First-principles data

tetragonal GaNiCo₂ (I4/mmm, tetragonal)
functional: r²SCAN
maximum magnetic moment on an individual atom: 1.86 μB
volume magnetization μ0M: 1.00 T
modulus of the electron spin polarization P(EF): 57 %
ferromagnetic stabilization energy relative to the lowest competing magnetic order: 46 meV per magnetic atom

S₂OF₆Se (P1, triclinic)
functional: r²SCAN+D3
formation energy per atom: -1.4 eV/atom

TaKF₆ (Fm3̄m, cubic)
functional: r²SCAN
G: 5 GPa
modulus of elasticity: 15 GPa

BiPtSr (Pnma, orthorhombic)
functional: r²SCAN
mass density: 10.44 g/cm^3
decomposition energy ΔEd (compound minus competing phases): -32 meV/atom
atomisation energy per atom: 4.12 eV/atom
DOS(EF): 0.50 per eV per atom

VCdF₄ (P2₁/c, monoclinic)
functional: HSE06
calculated direct band gap: 1.43 eV

CuBaSb (P6₃/mmc, hexagonal)
functional: HSE06 with spin-orbit coupling
calculated VBM–CBM gap: 0.1 eV

AlVMo2O6 (R3)
functional: r²SCAN+U
mass density: 5.72 g/cm^3
decomposition energy ΔEd (compound minus competing phases): 25 meV/atom

LaF₃ (Pmmn, orthorhombic)
functional: r²SCAN
formation energy per atom: -4.4 eV/atom
lab value: LaF3 (P-3c1): formation enthalpy = -4.488 eV/atom